At the rev-vdW-DF2//r²SCAN+rVV10 level, GaN(10-10), with one NH2 on each top Ga and one H on each top N, after adsorbing 1.0 HCl per nm² (0.99 nm² cell) shows a modification-induced vacuum level shift, measured against the potential deep inside the slab of 0.78 eV.